tantalum at the Σ5 [001](310) symmetrical tilt grain boundary in fcc iridium, dopant on Ir site, 1.07 dopant atoms/nm² by r2SCAN meta-GGA -> closest Ta-Ir approach 2.65 Å, Q$_{Bader}$ of solute Ta 1.79 e, grain boundary expansion relative to the clean boundary, measured along the boundary normal 0.01 Å